Calculations on Ga(tBu)3 adsorbed on α-cristobalite SiO2(101) with 4.9 single silanols per nm² (undissociated, 0.61 molecules/nm²) with ωB97M-V//r2SCAN+rVV10 (remark: the same calculation in r2SCAN+rVV10 missed its lab check) yield an adsorbate binding energy Eb (more negative = stronger binding) of -1.24 eV.